DFT results

adsorbed CH₃C(CH₂)CH₃ on θ-CuAl₂(101) with mixed Al/Cu termination by detailed balance with unit sticking on optB88-vdW//rev-vdW-DF2 (remark: the same calculation in rev-vdW-DF2 missed its lab check on binding energies) -> base-10 logarithm of the desorption rate constant in s⁻¹ at 200 °C 10.7, base-10 logarithm of the desorption rate constant in s⁻¹ at 300 °C 11.5, base-10 logarithm of the desorption rate constant in s⁻¹ at 400 °C 12.0
CH₂CHNH₂ adspecies on the Al termination of Ni₂Al₃(101̄1) by detailed balance with unit sticking on r2SCAN+rVV10//rev-vdW-DF2 (remark: the same calculation in rev-vdW-DF2 missed its lab check on binding energies) -> base-10 logarithm of the desorption rate constant in s⁻¹ at 200 °C -7.4, base-10 logarithm of the desorption rate constant in s⁻¹ at 300 °C -2.9, base-10 logarithm of the desorption rate constant in s⁻¹ at 400 °C 0.3
Pt(111) with adsorbed Zn(C₂H₅)F by detailed balance with unit sticking on rev-vdW-DF2 (remark: this method missed its lab check on binding energies) -> base-10 logarithm of the desorption rate constant in s⁻¹ at 200 °C 4.4, base-10 logarithm of the desorption rate constant in s⁻¹ at 300 °C 6.4, base-10 logarithm of the desorption rate constant in s⁻¹ at 400 °C 7.7
Al(CH₃)Cl₂ at Al-terminated ZrAl₃(110) (D0₂₃ phase) by detailed balance with unit sticking on optB88-vdW//rev-vdW-DF2 (remark: the same calculation in rev-vdW-DF2 missed its lab check on binding energies) -> base-10 logarithm of the desorption rate constant in s⁻¹ at 200 °C -2.6, base-10 logarithm of the desorption rate constant in s⁻¹ at 300 °C 0.8, base-10 logarithm of the desorption rate constant in s⁻¹ at 400 °C 3.1
CH₃OH adspecies on the Al termination of NiAl(100) by detailed balance with unit sticking on optB88-vdW//rev-vdW-DF2 (remark: the same calculation in rev-vdW-DF2 missed its lab check on binding energies) -> base-10 logarithm of the desorption rate constant in s⁻¹ at 200 °C 5.6, base-10 logarithm of the desorption rate constant in s⁻¹ at 300 °C 7.4, base-10 logarithm of the desorption rate constant in s⁻¹ at 400 °C 8.6
AlH2(N(CH3)2) adsorbed on Al/Cu-terminated η2-CuAl(001) (axes b < c < a) by detailed balance with unit sticking on RPBE//rev-vdW-DF2 (remark: the same calculation in rev-vdW-DF2 missed its lab check on binding energies) -> base-10 logarithm of the desorption rate constant in s⁻¹ at 200 °C 2.1, base-10 logarithm of the desorption rate constant in s⁻¹ at 300 °C 4.8, base-10 logarithm of the desorption rate constant in s⁻¹ at 400 °C 6.8
Ru(C6H6)(chd) adsorbed on Al/Ru-terminated RuAl(110), chd: 1,3-cyclohexadiene by detailed balance with unit sticking on optB88-vdW//rev-vdW-DF2 (remark: the same calculation in rev-vdW-DF2 missed its lab check on binding energies) -> base-10 logarithm of the desorption rate constant in s⁻¹ at 200 °C 6.2, base-10 logarithm of the desorption rate constant in s⁻¹ at 300 °C 8.1, base-10 logarithm of the desorption rate constant in s⁻¹ at 400 °C 9.4
CH₃Br adsorbate on the Si termination of HfSi(210) (axis convention b < c < a) by detailed balance with unit sticking on optB88-vdW//rev-vdW-DF2 (remark: the same calculation in rev-vdW-DF2 missed its lab check on binding energies) -> base-10 logarithm of the desorption rate constant in s⁻¹ at 200 °C 6.2, base-10 logarithm of the desorption rate constant in s⁻¹ at 300 °C 7.7, base-10 logarithm of the desorption rate constant in s⁻¹ at 400 °C 8.7